crystal	system	method	remark	intensity-weighted band centre (harmonic) [cm^-1]
a-SiO2 surface at a coverage of 4.1 OH/nm²	band of the umbrella of CH3 bonded to Si (2 modes per cell) at the reacting site after the step O-H* + SiMe3(OEt) → O-SiMe2(OEt)* + CH4, lateral cell size 1.5 nm²	PBEsol	such values missed their lab check in r2SCAN+rVV10; one small patch, and a learned potential made the glass; the product may have lower forms	1226